First-principles data

Calculations on TaNbMo2P4 (space group Pmm2) with HSE06 yield a volume of 14.8 A^3/atom.
Calculations on HfTiSi₂C₄ (space group #156) with vdW-DF-cx yield a calculated lowest direct bandgap of 1.045 eV.
Calculations on ZrTiPd intermetallic (space group #129) (-1.6% biaxial strain in the (001) plane) with optPBE-vdW yield a volume of 18.2 A^3/atom.
With GGA-PBEsol, we obtain for ilmenite-type CaPbO3 (space group R-3) an electron effective mass m* of 0.35 m_0.